Computed values

TiAlO3(11-20) surface (No. 161), 4.9 Å thin film by MACE-MPA-0 (machine-learned potential) -> surface energy 1.10 J/m2
orthorhombic PtSi(001) surface, 8.9 Å thin film by GGA-PBE -> surface energy 1.54 J/m2
IrCo(001) surface (No. 12), 4.3 Å thin film by GGA-PBEsol -> surface energy 3.28 J/m2
hcp Zr(10-10) surface, 11.0 Å thin film by PET-OMAD-S (machine-learned potential) -> surface energy 1.70 J/m2 [experiment: Zr (α (hcp), P63/mmc): mean surface energy = 1.9 J/m²]
NbCo3(0001) surface (No. 194), 4.1 Å thin film by GGA-PBEsol (remark: doubtful: it includes the strain energy of another functional's geometry) -> surface energy 2.89 J/m2
WSiC2(11-20) surface (No. 160), 4.7 Å thin film by GGA-PBEsol (remark: doubtful: it includes the strain energy of another functional's geometry) -> surface energy 2.17 J/m2
zinc-blende GaSb(110) surface (No. 216), 4.3 Å thin film by r²SCAN (remark: doubtful: it includes the strain energy of another functional's geometry) -> surface energy 0.46 J/m2
Ge(0001) surface (No. 194), 17.4 Å thin film by LDA (VWN) (remark: doubtful: it includes the strain energy of another functional's geometry) -> surface energy 0.46 J/m2 [experiment: Ge (Fd-3m): surface energy = 1.06 J/m² ({111} implied)]
SnGeO4 (I41md), (110) surface, 4.6 Å film by rigid-ion Morse (force field) -> surface energy 1.96 J/m2
In2GaPAs2 (Imm2), (010) surface, 6.2 Å film by GGA-PBEsol -> surface energy 0.67 J/m2
ScP(11-20) surface (No. 194), 5.5 Å thin film by r²SCAN (remark: doubtful: it includes the strain energy of another functional's geometry) -> surface energy 1.65 J/m2
Ge5Si2C (P3m1), (11-20) surface, 5.6 Å film by PET-OMAD-S (machine-learned potential) (remark: doubtful: the cells may differ in a second way, such as a distortion that only some of them made, so their differences needn't come from the stated change) -> surface energy 0.64 J/m2
HfMoAs4 (Cm), (010) surface, 8.4 Å film by MACE-MPA-0 (machine-learned potential) -> surface energy 1.29 J/m2
beta-SbO2(001) surface, 11.7 Å thin film by GGA-PBEsol -> surface energy 1.56 J/m2
HfTiO4(001) surface (No. 4), 5.0 Å thin film by GGA-PBEsol -> surface energy 2.51 J/m2
Al2CS(11-20) surface (No. 160), 6.8 Å thin film by GGA-PBEsol -> surface energy 1.16 J/m2
pyrite-type CoTe2(110) surface, 8.9 Å thin film by GGA-PBE -> surface energy 0.54 J/m2
Zn2SSe(11-20) surface (No. 160), 7.9 Å thin film by WC (remark: doubtful: it includes the strain energy of another functional's geometry) -> surface energy 0.51 J/m2
Ni2Cu3(001) surface (No. 12), 7.9 Å thin film by DFT-LDA (remark: doubtful: it includes the strain energy of another functional's geometry) -> surface energy 2.87 J/m2
monoclinic ZrO2(001) surface, 8.0 Å thin film by rigid-ion Morse (force field) -> surface energy 2.51 J/m2 [experiment: ZrO2 (monoclinic, P21/c): mean surface energy = 1.9 J/m² (surface enthalpy, derived from experimental data)]
Ga4P2AsSb (R3m), (11-20) surface, 8.1 Å film by r²SCAN -> surface energy 0.63 J/m2
TiTaSi2 (P-6m2), (11-20) surface, 8.7 Å film by GGA-PBEsol -> surface energy 2.12 J/m2
wurtzite GaN (P63mc), (10-10) surface, 8.3 Å film by DFT-LDA (remark: doubtful: it includes the strain energy of another functional's geometry) -> surface energy 2.05 J/m2
Al4As3Sb (R3m), (11-20) surface, 6.2 Å film by PET-MAD-S 1.6+D3(BJ) (machine-learned potential) -> surface energy 0.91 J/m2